DFT results

formula & symmetry & case & theory & remark & result \\
\hline
H-terminated Si(110) (one H per surface Si atom) & - & etch step (*Si)(*SiH)SiCl2 + HCl(g) → (*SiH)SiCl3 + *SiH (HCl breaking the Si-Si back bond; once the site has reacted with 1 HCl), 1.25 nm² cell & r2SCAN+rVV10 & - & zero-point correction to the activation barrier (from the adsorbed state) 0.00 eV; zero-point correction to the transition-state energy (relative to the separated reactants) 0.03 eV; zero-point correction to the adsorption energy before reaction 0.03 eV; zero-point correction to the reaction energy (from the separated reactants to the product) 0.07 eV \\
gas-phase dissociation CuCp(N2) → Cu(N2) + Cp & - & - & B2GP-PLYP-D3(BJ)//ωB97X-D3(BJ) & not checked against measurements; a ligand is only loosely held, with no true bond & bond dissociation energy at 0 K 3.57 eV \\
α-Al2O3 & R-3c & Si on Al's site next to Si on Al's site, charge -2, atom: O with 1 Si at 1.64 Å and 2 Al at 1.84 to 1.85 Å, 1.6 Å from the defect & HSE06 ΔSCF on r2SCAN geometries & such values missed their lab check & core-level O 1s binding-energy shift (relative to the perfect crystal) -0.17 eV \\
elementary step SiBr$_4$* + * → SiBr$_3$* + Br* on Mo(111) & - & - & harmonic transition-state theory on rev-vdW-DF2 & this method missed its lab check on barriers; it probably has a faster way to split; no saddle, as the path falls straight to the products; a reactant or product has no intact minimum; further bonds break past the saddle & log10 of the backward rate constant in s⁻¹ (300 °C, per site at unit coverages) 6.5 \\
Ti$_3$Al & P6$_3$/mmc & random distribution of titanium vacancies, 6.2 per 100 lattice sites, or 8% of the Ti sites & DFT-PBEsol & - & density 4.17 g/cm³; volume change from the perfect crystal with as many sites (uncertain by 0.5 points or more) -2.2 % \\
the gas-phase reaction Hf(N(CH3)2)3Cp + C6H5OH → Hf(OC6H5)(N(CH3)2)3 + CpH & - & second reactant: a molecular model of a phenolic hydroxyl; surface modeled: an oxidised carbon mask, or a resist & transition-state theory with Eckart tunneling on PW6B95-D3(BJ)//ωB97X-D3(BJ) & not checked against measurements & log10 of the rate constant in cm³ molecule⁻¹ s⁻¹ (100 °C, high-pressure limit) -23.7; log10 of the rate constant in cm³ molecule⁻¹ s⁻¹ (200 °C, high-pressure limit) -22.3; log10 of the rate constant in cm³ molecule⁻¹ s⁻¹ (300 °C, high-pressure limit) -21.3; log10 of the rate constant in cm³ molecule⁻¹ s⁻¹ (400 °C, high-pressure limit) -20.5 \\
elementary step NH$_2$N* + * → NH$_2$* + N* on W(110) & - & - & harmonic transition-state theory on r2SCAN+rVV10//rev-vdW-DF2 & the same calculation in rev-vdW-DF2 missed its lab check on barriers & log10 of the forward rate constant in s⁻¹ (200 °C) 8.9; log10 of the forward rate constant in s⁻¹ (300 °C) 9.7; log10 of the forward rate constant in s⁻¹ (400 °C) 10.2; log10 of the backward rate constant in s⁻¹ (300 °C, per site at unit coverages) -9.7 \\
parallel bilayer of H-MoTe2 in AbA AbA stacking & - & at -1% biaxial strain, sites lettered from the bottom, anions in capitals & DFT (LDA) & not checked against measurements & energy relative to AbA BcB stacking 84.58 meV per unit cell; interlayer spacing between the facing atomic planes 4.209 Å \\